DFT results

Ti3Rh2Cu2Al (No. 25) by DFT-PBEsol → volume 14.2 Å³/atom
Y4ScCu5 (P4/mmm) by DFT-r2SCAN → lattice constant a 3.425 Å, lattice constant c 17.02 Å, density 5.973 g/cm³, mean distance to the nearest neighbour 2.930 Å, shortest distance between two atoms 2.810 Å
(11-20) In3Ga2As2Sb3 surface (No. 160), 8.8 Å thick film by DFT-r2SCAN → ionization energy 4.91 eV
corundum-type In2S3, Te replacing S (TeS), site fraction 1/24 by DFT-r2SCAN → substitution energy 1.22 eV
K4CdCl6 (No. 167), Hg replacing Cd (HgCd), site fraction 1/4 by DFT-HSE06 (remark: doubtful: it includes the strain energy of another functional's geometry) → substitution energy 1.70 eV
Ta10BiSb (No. 12) by DFT-PBEsol → calculated band gap 0.00 eV
Cs4Cl3Br (Pm-3m), neutral Br-on-Cl antisite, 32-atom cell by evGW@r²SCAN → calculated widest gap near the Fermi level 7.700 eV, calculated gap between filled and empty levels 7.700 eV
VNbO4 (No. 88) by PET-OMat-S (machine-learned potential) → volume 10.6 Å³/atom
In5GaS8 (No. 82) by rev-vdW-DF2 → density of states within about 0.4 eV of the Fermi level 0.244 states/eV per atom
CaPtAl2 (R3m) by DFT-r2SCAN → density of states within about 0.2 eV of the Fermi level 0.381 states/eV per atom, mean Fermi velocity 7.350 10⁵ m/s
CdMn2Br6, Se replacing Br (SeBr) in a sheet, site fraction 1/24 by DFT-PBEsol → electron affinity 5.45 eV
Cu2AlBS4 (No. 82), Sn replacing Al (SnAl), site fraction 1/4 by DFT-HSE06 → calculated gap between filled and empty levels 0.000 eV
VSnPtS6 (No. 8), sheet, layer number N = 1 by rVV10 → calculated band gap 0.20 eV
GeSi5C5Sn (No. 3), neutral Si vacancy (VSi) (site 2 of 3), calculated in a cell of 24 atoms by AM05 → calculated gap between filled and empty levels 0.000 eV
Ti2VSi2Ge (No. 65) by DFT (LDA) → density of states within about 0.4 eV of the Fermi level 0.697 states/eV per atom
Cd2HgS3 (Cmc21), (010) surface, 10.8 Å film by N12-SX → ionization energy 6.21 eV